DFT results

ordered SrSe$_{0.25}$S$_{0.75}$ (Pm$\bar{3}$m, #221) was studied in r²SCAN, where its formation energy from the elements equals -2.4 eV/atom.
Within GGA-PBE, a neutral Mo monovacancy (site 2 of 2) in NbMoN$_2$ (P3m1, #156) (32-atom cell) is found to have an average outward displacement of the defect's nearest neighbors of 0.029 Å and a greatest distance moved by any host atom of 0.127 Å.
an ordered Ga$_{0.75}$Al$_{0.25}$P$_{0.5}$As$_{0.5}$(11$\bar{2}$0) slab (R3m, #160) (5.9 Å film) was studied in DFT-LDA, where its ionization potential equals 5.4 eV.
Within PBE+D4, a neutral H interstitial in NaH (I4/mmm, #139) (under +0.5% of biaxial strain in the (001) plane, 32-atom cell) is found to have a calculated largest gap near E$_F$ of 2.180 eV and a calculated energy gap between occupied and unoccupied states of 0.450 eV.
Within DFT-LDA, a nanosheet of CdI2-type HfSe$_2$ (3 layers) is found to have an ionization potential of 5.5 eV.
Within PBE0@PBE, a rock salt RbBr(110) slab (Fm$\bar{3}$m, #225) (9.7 Å film) is found to have an electron affinity χ of 1.1 eV.
Within SevenNet-l3i5 (machine-learned potential), ordered In$_{0.5}$Ga$_{0.5}$PN$_2$O (P1, #1) is found to have an incompressibility of 106 GPa.
Within GGA-PBE, ordered Cd$_{0.6}$Zn$_{0.4}$S$_{0.6}$Te$_{0.3}$Se$_{0.1}$ (P1, #1) is found to have an electron band mass of 0.11 m₀.
a RuNiGe$_2$(110) slab (P4/mmm, #123) (4.3 Å film) was studied in GGA-PBE, where its WF equals 4.6 eV.
an anatase HfO$_2$(100) slab (4.0 Å film) was studied in GGA-PBEsol, where its ionization potential equals 7.0 eV.
Measurements on bulk SiC (3C, F-43m) find a band gap of 2.39 eV (298 K). a 3C-SiC(110) slab (4.6 Å film, hydrogen-capped) was studied in GGA-PBE, where its calculated band-gap energy equals 2.7 eV.
a LiAlS$_2$(11$\bar{2}$0) slab (P3m1, #156) (9.4 Å film) was studied in GGA-PBEsol, where its electron affinity χ equals 3.8 eV.